- amorphous Si<sub>28</sub>Ta<sub>5.7</sub>O<sub>58.3</sub>N<sub>8</sub>: a learned potential mass per unit volume 3.218 g/cm^3, number density 67.580 atoms/nm³, average coordination number of the cations 4.162
- amorphous antimony-sulfur (22 at.% Sb and 78 at.% S): r2SCAN+rVV10 (remark: a learned potential made the glass) mass per unit volume 3.18 g/cm^3